Simulation summary

RPBE run on zinc-blende SiGe (F-43m), (110) surface, 7.9 Å film, hydrogen-capped finished: E_vac − E_CBM = 3.24 eV
HSE06 run on ScGe2SbSe5 (P3m1, #156), free-standing 2D crystal, 2L (remark: doubtful: the step to a band edge, which was taken from another method's bands, may not hold here) finished: calculated E_gap = 0.00 eV
r²SCAN+D3(BJ) run on 1T-TiSe2, neutral Cu in an interstitial position (Cu_i), supercell size: 27 atoms finished: maximum host-atom displacement = 0.034 Å
PBE run on BiSbTe4 (C2/m, #12), (010) surface, 9.2 Å thick film finished: E_vac − E_CBM = 3.97 eV
r2SCAN run on Bi2Sb4TeSe8, free-standing 2D crystal finished: formation enthalpy = -0.27 eV atom⁻¹
PBE run on MgAl2O4 (I41/amd, #141), Na-for-Mg substitution (Na_Mg), 1 of 4 replaced finished: M_tot per cell = 0.998 μ_B, largest local spin magnetic moment μ_spin = 0.172 μ_B
SCAN run on ordered Mg0.25Cd0.25Zn0.5O (R3m, #160) finished: formation enthalpy = -1.82 eV atom⁻¹
PBEsol run on rutile HfO2, (100) surface, 9.6 Å thick film finished: mean nearest-neighbour (NN) spacing = 1.995 Å, film thickness t from the outermost nuclear positions = 9.160 Å, minimum distance between any two atoms = 1.969 Å
PBEsol run on infinite-layer CaCuO2, Sr-for-Ca substitution (Sr_Ca), 1 of 8 replaced finished: unit-cell parameter a = 3.834 Å, c-axis lattice parameter = 3.189 Å, average bond length at the dopant site (8 nearest neighbors) = 2.559 Å, atomic volume change ΔΩ/Ω0 = 1.632 %
rev-vdW-DF2 run on IrAl, (110) film, about 11 Å thick, with Ga for the outermost Al finished: calculated E_gap = 0.00 eV
TPSS run on ordered Ga0.5Al0.5Ni (Fm-3m, #225), neutral Ga vacancy defect (Vac_Ga), supercell size: 32 atoms finished: density of electronic states g(E) within roughly 0.4 eV on either side of the Fermi level = 0.488 states/eV per atom
LDA run on ordered CdS0.5Se0.5 (R3m, #160) finished: formation enthalpy = -0.59 eV atom⁻¹